Calculated properties

a single Al adatom at an A step (with a square microfacet), with Ti in every second site of its edge, of Al(111) by PBEsol (remark: the same calculation in r2SCAN+rVV10 missed its lab check on barriers; the added element's arrangement is assumed) => edge-diffusion activation barrier at the lower step edge (hop mechanism) 0.649 eV, Ehrlich-Schwoebel (ES) barrier, hopping mechanism, as descent saddle minus terrace saddle 0.174 eV